Calculated properties

## LiZrRhSn [F-43m], neutral Rh vacancy, 32-atom cell
r²SCAN results
total magnetic moment per cell: 1 μ_B
highest spin moment of any atom: 0.070 μ_B

## LaCuO3 [P2_1/c], neutral vacant Cu site (Va_Cu), 40-atom supercell
r²SCAN+D4 results
total magnetic moment per cell: 3 μ_B
highest spin moment of any atom: 0.784 μ_B

## CrGa2AlO6 [R3], Pt substituting for Cr, 1 in 4
r²SCAN-L results
total magnetic moment per cell: 10 μ_B
highest spin moment of any atom: 2.785 μ_B

## RbGaBiH [P3m1], neutral vacant Bi site (Va_Bi), 36-atom supercell
HSE06 results
remark: doubtful
total magnetic moment per cell: 0.500 μ_B
highest spin moment of any atom: 0.042 μ_B